Calculations on the F_O defect in a-In-Zn-O (In/Zn = 5/1) (in place of an O atom that had three In nearest neighbors at 2.09, 2.10 and 2.16 Å) with r2SCAN (remark: a learned potential made the glass; not checked against measurements; one site in one model; may include the glass's own relaxation; the ion has left its site, so it's more like an interstitial near a neutral vacancy; in a larger cell the conduction band may take its electrons) yield a (+/-) level's depth below the conduction band minimum of -1.27 eV.
Calculations on gaseous W(SiMe3)F5 (name: pentafluoro(trimethylsilyl)tungsten) with ωB97M-V//ωB97X-D3(BJ) yield an energy of the optimised, rearranged cation relative to the vertically ionised molecule of -3.01 eV and an energy of the optimised anion relative to the vertically formed anion of -0.67 eV.